Calculated properties

## BaYPt2P2 (space group P-3m1), neutral P interstitial, 24-atom cell
HISS+SOC results
density of states within about 0.4 eV of the Fermi level: 0.229 states/eV per atom

## monoclinic In₃BiSe₆ (space group P2₁/m), (010) facet, 6.2 Å thick film
HSE12 results
ionization energy: 6.0 eV